otherwise H-covered 4H-SiC(000-1) with bilayer steps, reaction Si2H6(g) → SiH3* + SiH3* (dissociative adsorption; SiH3 goes to the C atom and SiH3 to the Si atom) at an atom of a step's edge and a top atom bonded to it (bare Si and bare C), 2.62 nm² cell | r2SCAN+rVV10 (remark: this method missed its lab check on barriers) | transition-state energy relative to the adsorbed state: 0.04 eV | ΔETS with reactants at infinite separation as reference: -0.55 eV | maximum uphill energy along the reaction pathway, from any state to any later one: 0.04 eV
2H-WS2 (P63/mmc) with 6.25% of the S atoms replaced by P (2.3×10²¹ cm⁻³), bulk layered structure, periodically repeated neutral impurities, r2SCAN+rVV10 lattice of the pure host, spin-orbit coupling not included | HSE06 on r2SCAN+rVV10 geometries (remark: this method missed its lab check) | computed energy gap change of the dopant-free host with an equal number of holes in a homogeneous neutralizing background: -0.065 eV | hole optical mass in the jellium-doped pure host at equal carrier density: 0.759 mₑ | unscreened plasma energy of the undoped host at the same hole concentration with a jellium background: 2.04 eV
cubic indium sesquioxide, C incorporated on the In sublattice, In site symmetry C2, defect charge +1, C off-site (interstitial + vacancy type), excl. free-carrier scattering, N_def = 1e20 cm^-3 | PBEsol (partly with r2SCAN force constants) + T-matrix and Boltzmann transport (remark: the same calculation in r2SCAN missed its lab check on dopants that give free carriers; the defect's scattering is probably a little low; rough, as an atom is too loosely held to be harmonic) | mean defect-induced phonon scattering rate at 0.5 THz: 0.30 ns⁻¹ | mean defect-induced phonon scattering rate at 1 THz: 4.8 ns⁻¹ | mean defect-induced phonon scattering rate at 1.5 THz: 28 ns⁻¹ | mean defect-induced phonon scattering rate at 2 THz: 100 ns⁻¹ | mean defect-induced phonon scattering rate at 3 THz: 140 ns⁻¹ | mean defect-induced phonon scattering rate at 4 THz: 140 ns⁻¹
HfCp2Cl2 adsorbed on TiN(111), with a full layer of O in the places of the next N, coverage 1.08 per nm², intact | rev-vdW-DF2 (remark: not checked against measurements; an idealized termination; a bond of the surface opens) | adsorption energy (negative if bound): -0.77 eV
initially bare Ru(0001), after adsorbing 5.3 H per nm², 0.76 nm² cell | RPBE//r2SCAN+rVV10 (remark: r2SCAN+rVV10 missed its lab check on level shifts) | Φ: 4.85 eV | work function shift with respect to the unmodified surface: 0.05 eV
rutile-based superlattice of TiO2 and SnO2 layered parallel to the (110) plane, 3 and 1 cation planes in turn, stress-free, space group P1, the ideal rutile cell's axes a ≤ b, single domain at 0 K and fixed strain | r2SCAN+rVV10 with PBEsol's Born charges and ε∞ (remark: this method missed its lab check; the rutile cell can't hold a distortion that may lower it; the cell is polar, so this may be a frozen ferroelectric's response; undoped rutile TiO2 comes out much too soft) | minimum principal static relative permittivity: 40.0 | intermediate principal value of the static permittivity tensor: 43.9 | static dielectric constant εs (largest principal component): 570
[TeO2(OH)4]²⁻ dianion in the aqueous phase, singlet state, octahedral geometry | ωB97M-V/SMD//B3LYP-D4 with no outer waters | q_IAO(Te): 2.75 e | mean partial charge per coordinated hydroxide in the intrinsic atomic orbital basis: -0.58 e | average oxo ligand charge (IAO): -1.21 e | intrinsic atomic orbital (IAO) charge of the most positive hydrogen: 0.387 e
the gas-phase oxidative addition NbCp(CO)3 + H2 → NbH2Cp(CO)3 | r2SCAN-D4//ωB97X-D3(BJ) (remark: the same calculation in ωB97M-V missed its lab check on transition metals' reaction enthalpies) | ΔrH(298 K): -70.7 kJ/mol
amorphous oxide with a metal composition of In:Ga:Zn = 2:2:1, O atom (bonded to 4 In at 2.06 to 2.34 Å), melt-quench model no. 4, without defects | r²SCAN (remark: such values missed their lab check; a learned potential made the glass) | ¹⁷O quadrupole coupling constant (C_Q): -2.26 MHz | η (EFG): 0.44
bare silicon (001) wafer surface, 2×1 reconstructed, reaction AsH2C(CH3)3(g) → AsHC(CH3)3* + H* (dissociative adsorption) at neighbouring atoms of two dimers in one row (bare Ge and bare Ge), in-plane supercell area 2.36 nm² | transition-state theory on rev-vdW-DF2//r2SCAN+rVV10 (remark: r2SCAN+rVV10 missed its lab check on barriers; the path was followed in a higher electronic state) | log10 k (s⁻¹) for barrier crossing from the adsorbed state, 400 °C: 8.7 | log10 k (s⁻¹) for barrier crossing from the adsorbed state, 600 °C: 9.7 | log10 k (s⁻¹) for barrier crossing from the adsorbed state, 800 °C: 10.3 | log10 k (s⁻¹) for barrier crossing from the adsorbed state, 1000 °C: 10.7
gaseous Rh(O)H2, name: dihydridooxorhodium | ωB97M-V without VV10//ωB97X-D3(BJ) (remark: not checked against measurements) | isotropic static electronic polarizability: 6.31 Å3
amorphous In-Ga-Zn oxide (In:Ga:Zn = 3:1:2), O atom (bonded to 1 In, 1 Ga and 2 Zn; 3.50 Å from the defect) at interstitial H (charge -1; as a hydroxyl; nearest metals Zn at 2.5 Å, Ga at 2.6 Å, Zn at 2.6 Å, Zn at 2.6 Å and In at 2.7 Å) | HSE06 on r2SCAN geometries (remark: such values missed their lab check; a learned potential made the glass; it may ionize in a larger cell; metals trap two of the electrons, and in HSE06 such forms are almost never as stable as charge +1; includes a lasting rearrangement of the glass) | ¹⁷O quadrupole coupling constant (C_Q): -3.50 MHz